Computed values

When the removal of one surface atom as SiCl2(g) on Si(110), each top Si atom capped by one H, after adsorption of 3.2 HCl nm⁻² (periodic surface cell, 1.25 nm² in area) is calculated with RPBE//r2SCAN+rVV10 (remark: not checked against measurements; a rebuilt layer, which a real surface needn't reach; an upper bound), the removal energy (at the easiest site found, with any ligands taken from the surface) is 0.80 eV.